Simulation summary

Within MACE-MPA-0 (machine-learned potential), Y6NbSe12 in R-3 (-3% biaxial strain in the (0001) plane) is found to have a V/N of 26.2 Å^3/atom.
TaNb2SiGe5 in C2 (-1.2% biaxial strain parallel to (001)) was studied in DFT-r2SCAN, where its a-axis length equals 4.886 Å, its length of lattice vector b equals 8.462 Å, its unit-cell parameter c equals 6.760 Å, its crystallographic density Dx equals 9.006 g/cm^3, its mean distance to the closest neighbouring atom equals 2.632 Å and its smallest first-neighbour distance of niobium equals 2.639 Å.
TiPbLa2O6 in R3 was studied in DFT-PBEsol, where its me* equals 3.99 m₀.
Within r2SCAN+SOC, Au5Ag4Bi in P3m1 (remark: doubtful: it includes the strain energy of another functional's geometry) is found to have an E_form of 0.14 eV atom⁻¹.
CdNi6Ta in P4/mmm was studied in DFT (LDA), where its calculated band gap equals 0.00 eV.
Hf2CN4 in P-3m1 (+3% biaxial strain parallel to (0001)) was studied in DFT (LDA), where its me* equals 1.12 m₀.
Within DFT-HSE06, ordered ZrRhSb0.25As0.75 in P-43m (-2.25% strain along the [001] axis, no transverse cell relaxation) (remark: doubtful) is found to have a me* of 0.33 m₀.
Experiment gives CsGeTaS5 (triclinic) a band gap of 1.99 eV. Within DFT-HSE06, CsGeTaS5 in P-1 is found to have a calculated band gap of 1.85 eV.
PbSn5Te6 in C2/m was studied in DFT-r2SCAN, where its calculated band gap equals 0.25 eV.
Within r2SCAN+rVV10, MoFeO4Cl in P4/nmm is found to have a VRH shear modulus G of 16.75 GPa, a Hill-averaged Young's modulus of 44.40 GPa, a largest local spin magnetic moment μ_spin of 3.946 Bohr magnetons and a Poisson's ratio (Hill) of 0.325.
CaN6 in P21/m was studied in DFT-PBEsol, where its V/N equals 12.8 Å^3/atom.
FrRbK2Cl4 in P2/m was studied in DFT-HSE06, where its crystallographic density Dx equals 2.994 g/cm^3, its mean distance to the closest neighbouring atom equals 3.251 Å, its a-axis length equals 8.124 Å, its length of lattice vector b equals 4.677 Å, its unit-cell parameter c equals 8.172 Å and its interaxial angle β in the conventional cell equals 109.3 deg.
Within DFT-r2SCAN, In2ZnAg in R-3m (+1.2% biaxial strain parallel to (0001)) is found to have a calculated band gap of 0.00 eV.
Within PET-OMat-S (machine-learned potential), Ni3Pd2Co2 in Imm2 is found to have a V/N of 12.2 Å^3/atom.
C7H7BrO4 in P-1 was studied in r2SCAN+D4 (remark: doubtful), where its me* equals 7.71 m₀.
Within AM05, Ti2NaO4 in Imm2 is found to have a near-Fermi-level density of states (DOS, window half-width ≈ 0.2 eV) of 0.178 states/eV per atom.
Within DFT-HSE06, ZnTiF6 in Fm-3m (at 12 GPa) is found to have an a-axis length of 7.537 Å, a crystallographic density Dx of 3.525 g/cm^3, a mean distance to the closest neighbouring atom of 1.842 Å, a smallest first-neighbour distance of zinc of 1.941 Å, a longest Zn bond length in the first coordination shell of 1.941 Å and a volumetric strain of -9.633 %.
Within DFT-PBEsol, Al3AgBa in I4mm is found to have a lowest zone-center optical phonon frequency (negative if imaginary) of 92.03 cm⁻¹.
CrPt2Sn in Fm-3m was studied in DFT-HSE06 (remark: not the ground state), where its calculated band gap equals 0.00 eV.
Within TM, Fe11Si in Cmmm (remark: doubtful: the result may owe much to the strain of another method's geometry) is found to have a net magnetization of 2.12 μB/atom.
Pt2TiS2Se4 in Cm (with the lattice vectors of ZrPt2S2Se4) was studied in r2SCAN+D3(BJ), where its me* equals 0.63 m₀.
Within DFT-PBEsol, W5Ta2Cu in Pm (with the lattice vectors of TiTa2W5) is found to have a calculated band gap of 0.00 eV.
Within DFT-HSE06, SnSeO in P31 (+1% biaxial strain in the (0001) plane) is found to have a calculated lowest direct band-gap energy E_dir of 2.336 eV.
In2Ga2Se3Te3 in P2/m was studied in MS-B86bl (remark: doubtful: it includes the strain energy of another functional's geometry), where its E_form equals -0.26 eV atom⁻¹.
Within PET-MAD-S 1.6 (machine-learned potential), RuCoNi2Si8 in R-3m (at 6 GPa) is found to have a V/N of 12.8 Å^3/atom.
Ga2PdCo2IrMn2 in Pmmm was studied in BEEF-vdW, where its net magnetization equals 1.14 μB/atom.
A 2D sheet of CrSbS4 was studied in rev-vdW-DF2 (remark: not the ground state), where its near-Fermi-level density of states (DOS, window half-width ≈ 0.4 eV) equals 0.401 states/eV per atom, its spin polarization near EF equals 63.20 % and its largest local spin magnetic moment μ_spin equals 2.546 Bohr magnetons.
Within DFT-HSE06, BaSrAl2F10 in Imm2 is found to have a calculated band gap of 7.64 eV.
When TiO2 (phase not stated) is measured, the longitudinal speed of sound is 9.26 km/s (298 K). When TiO2 (rutile, P42/mnm) is measured, the Young's modulus is 293 GPa (isotropic average) and the transverse speed of sound is 5.076 km/s (single crystal, 298 K, Hill average from single-crystal constants, Brillouin scattering). When TiO2 (tetragonal) is measured, the shear modulus is 113 GPa (293 K, polycrystal average from single-crystal data) and the Poisson's ratio is 0.268 (293 K, polycrystal average from single-crystal data). Within BEEF-vdW, TiO2 in Fd-3m is found to have a VRH shear modulus G of 16.73 GPa, a Hill-averaged Young's modulus of 47.20 GPa, a Poisson's ratio (Hill) of 0.411, a longitudinal sound speed in the polycrystalline material of 7.885 km/s and a polycrystalline shear wave velocity of 3.070 km/s.
Experimentally, unstrained AlCuSe2 (I-42d) has a band gap of 2.67 eV (direct). Within MS-B86bl, chalcopyrite AlCuSe2 in I-42d (+1.5% biaxial strain parallel to (100)) is found to have a calculated lowest direct band-gap energy E_dir of 1.204 eV.
Ag2N2C2SO in Pm was studied in HSE06+D3(BJ), where its calculated lowest direct band-gap energy E_dir equals 3.569 eV and its directionally averaged hole effective mass (harmonic mean) equals 0.763 m₀.
ZnAg2GeSe3Te in Ama2 was studied in PET-OMAD-S (machine-learned potential), where its compression modulus equals 52 GPa.